First-principles data

Sn5SSe3Te (space group No. 107) (uniaxial [001] strain of +2%) was studied in AM05, where its theoretical smallest direct gap equals 0.266 eV.